First-principles data

When Ca5Hf4O13 (space group Cmc2_1, No. 36) is calculated with DFT (LDA) (remark: not checked against measurements), the static permittivity (at 0 K) is 23.4.